DFT results

| Formula | Symmetry | System | Theory | Magnetization M [μ_B/atom] |
|---|---|---|---|---|
| Ni2 Pb1 Zn1 | Fm-3m, #225 | cell parameters taken from Ni₂ZnGe | PBE | 0.0 |